{"compound": "Ca3MgAsSe2Cl", "space_group": "Immm", "method": "PBE0", "S-wave velocity of the polycrystalline material [km/s]": 3.001, "ΘD (elastic) [K]": 339.3}
{"compound": "Al7 As4 P3", "space_group": "R3m, no. 160", "method": "PBEsol", "S-wave velocity of the polycrystalline material [km/s]": 3.645, "ΘD (elastic) [K]": 432.4}
{"compound": "Cu1 In1 Mg1 S2 Te1", "space_group": "Cm, no. 8", "method": "MACE-MPA-0 (machine-learned potential)", "S-wave velocity of the polycrystalline material [km/s]": 2.042, "ΘD (elastic) [K]": 232.4}
{"compound": "Cd1 Rh1 Sc1 Zn3", "space_group": "R3m, no. 160", "method": "PBEsol", "S-wave velocity of the polycrystalline material [km/s]": 2.929, "ΘD (elastic) [K]": 390.0}
{"compound": "Ga1 In1 Li2 Se2 Te2", "space_group": "C2, no. 5", "method": "PBEsol", "S-wave velocity of the polycrystalline material [km/s]": 1.712, "ΘD (elastic) [K]": 189.1}
{"compound": "Ge3 Hf4 Si1", "space_group": "Pm, no. 6", "method": "PET-MAD-S 1.6 (machine-learned potential)", "S-wave velocity of the polycrystalline material [km/s]": 2.417, "ΘD (elastic) [K]": 307.1}
{"compound": "Au1 Nb6 Pd1", "space_group": "Pm-3, no. 200", "method": "PET-OMAD-S (machine-learned potential)", "S-wave velocity of the polycrystalline material [km/s]": 2.440, "ΘD (elastic) [K]": 316.7}
{"compound": "Fe3 S4 Ti2", "space_group": "Cm, no. 8", "method": "PET-OMat-S (machine-learned potential)", "S-wave velocity of the polycrystalline material [km/s]": 2.729, "ΘD (elastic) [K]": 365.7}
{"compound": "Lu2 Ni1 Zn1", "space_group": "Amm2, no. 38", "method": "PBEsol", "S-wave velocity of the polycrystalline material [km/s]": 1.512, "ΘD (elastic) [K]": 189.1}
{"compound": "Ag2ZnIn", "space_group": "Cmmm", "method": "BEEF-vdW", "S-wave velocity of the polycrystalline material [km/s]": 1.106, "ΘD (elastic) [K]": 138.7}
{"compound": "Ga3 Ge1 Mg6 Si2", "space_group": "C2, no. 5", "method": "PET-OMat-S (machine-learned potential)", "S-wave velocity of the polycrystalline material [km/s]": 2.644, "ΘD (elastic) [K]": 325.6}
{"compound": "Ba1 In2 O6 Sr1", "space_group": "Fm-3m, no. 225", "method": "LDA", "S-wave velocity of the polycrystalline material [km/s]": 2.942, "ΘD (elastic) [K]": 406.3}
{"compound": "Ag1 Rh1 V1 W1", "space_group": "Pmmm, no. 47", "method": "PBEsol", "S-wave velocity of the polycrystalline material [km/s]": 2.872, "ΘD (elastic) [K]": 392.9}
{"compound": "LiBaSrCuO4", "space_group": "Pmmm", "method": "SevenNet-l3i5 (machine-learned potential)", "S-wave velocity of the polycrystalline material [km/s]": 2.930, "ΘD (elastic) [K]": 395.7}
{"compound": "Hg2 Mg2 S1 Se1 Te2", "space_group": "Amm2, no. 38", "method": "PBEsol", "S-wave velocity of the polycrystalline material [km/s]": 1.529, "ΘD (elastic) [K]": 165.9}
{"compound": "Al2 As5 Ga2 In1", "space_group": "I-4m2, no. 119", "method": "r2SCAN", "S-wave velocity of the polycrystalline material [km/s]": 2.942, "ΘD (elastic) [K]": 338.0}
{"compound": "B2 Ru2 Tb1", "space_group": "I4/mmm, no. 139", "method": "r2SCAN", "S-wave velocity of the polycrystalline material [km/s]": 2.472, "ΘD (elastic) [K]": 335.9}
{"compound": "Au2 C2 Fe1 Mn3", "space_group": "Pm, no. 6", "method": "PET-OMat-S (machine-learned potential)", "S-wave velocity of the polycrystalline material [km/s]": 2.360, "ΘD (elastic) [K]": 345.2}
{"compound": "Cd1 Li2 Se3 Sn1 Te1", "space_group": "Cm, no. 8", "method": "MACE-MPA-0 (machine-learned potential)", "S-wave velocity of the polycrystalline material [km/s]": 1.687, "ΘD (elastic) [K]": 183.4}
{"compound": "MgCdV2O7", "space_group": "C2", "method": "r2SCAN", "S-wave velocity of the polycrystalline material [km/s]": 2.761, "ΘD (elastic) [K]": 393.0}
{"compound": "Ag2 Au3 Ca1", "space_group": "R3m, no. 160", "method": "PET-OMAD-S (machine-learned potential)", "S-wave velocity of the polycrystalline material [km/s]": 1.701, "ΘD (elastic) [K]": 212.6}
{"compound": "Ga2 Li2 S3 Se1", "space_group": "C2, no. 5", "method": "SevenNet-l3i5+D3(BJ) (machine-learned potential)", "S-wave velocity of the polycrystalline material [km/s]": 2.361, "ΘD (elastic) [K]": 289.2}
{"compound": "Ag1 Cu2 Fr1 Te2", "space_group": "C2/m, no. 12", "method": "PBEsol", "S-wave velocity of the polycrystalline material [km/s]": 1.152, "ΘD (elastic) [K]": 116.8}
{"compound": "Hf2Zr2GeSi", "space_group": "C2", "method": "PET-MAD-S 1.6 (machine-learned potential)", "S-wave velocity of the polycrystalline material [km/s]": 2.915, "ΘD (elastic) [K]": 357.8}